Q: What does PBE give for La2TiGaS6 (space group Fm-3m)?
A: The near-Fermi-level density of states (DOS, window half-width ≈ 0.2 eV) is 0.555 states/eV per atom.

Task: estimate the r2SCAN result for C15 TaV<sub>2</sub> (space group Fd-3m, cubic) (uniaxially strained by +2% along [001], zero transverse strain).
Answer: near-Fermi-level density of states (DOS, window half-width ≈ 0.2 eV) 1.593 states/eV per atom, ΔE vs. the undeformed cell 4.736 meV/atom and uniaxial stress (+ tensile, − compressive) 5.088 GPa

Q: What does revPBE give for rhombohedral Ge<sub>2</sub>SiC<sub>2</sub> (space group R3m, rhombohedral)?
A: The near-Fermi-level density of states (DOS, window half-width ≈ 0.2 eV) is 0.249 states/eV per atom.

Q: What does rev-vdW-DF2 give for trigonal HfTa<sub>2</sub>C<sub>2</sub>Si (space group P3m1, trigonal) (applied [0001]–[1-100] shear of +3%)?
A: The near-Fermi-level density of states (DOS, window half-width ≈ 0.2 eV) is 0.403 states/eV per atom.

Q: What does PBEsol give for monoclinic Bi<sub>2</sub>RuCoO<sub>6</sub> (space group C2/m, monoclinic) (at 3 GPa) (remark: doubtful)?
A: The near-Fermi-level density of states (DOS, window half-width ≈ 0.2 eV) is 0.566 states/eV per atom, the DOS spin polarization near E<sub>F</sub> is -2.83 % and the largest on-site spin moment is 0.668 μ_B.

Task: estimate the PBE+D3(BJ) result for orthorhombic CdGa<sub>2</sub>Bi<sub>2</sub> (space group Cmmm, orthorhombic).
Answer: near-Fermi-level density of states (DOS, window half-width ≈ 0.2 eV) 0.506 states/eV per atom

Task: estimate the PBEsol result for monoclinic NaNiSe<sub>2</sub> (space group C2/c, monoclinic) (-1% equibiaxial strain in (001)).
Answer: near-Fermi-level density of states (DOS, window half-width ≈ 0.2 eV) 0.631 states/eV per atom, ΔE vs. the undeformed cell 0.879 meV/atom and mean in-plane stress σ<sub>∥</sub> (positive = tensile) -0.691 GPa

Q: What does MS2 give for WAl3N4 (space group P-6m2) (on the lattice of WMo3N4)?
A: The near-Fermi-level density of states (DOS, window half-width ≈ 0.2 eV) is 0.404 states/eV per atom.